Calculated properties

CAM-B3LYP gives YScTa2O8 in P2, no. 3 (remark: doubtful: it includes the strain energy of another functional's geometry) an energy of mixing from YTaO4 and ScTaO4 in the P2/c structure of 17.01 meV/atom.